Calculated properties

r²SCAN with semicore states run on a-InGaZnO4 cooled at a rate of 3 × 10¹² K/s, O atom (bonded to 3 In and 1 Zn at 1.98 to 2.19 Å), defect-free quenched configuration #7 (remark: such values missed their lab check; a learned potential made the glass) finished: electric quadrupole coupling constant C_Q of the O-17 nucleus = 1.23 MHz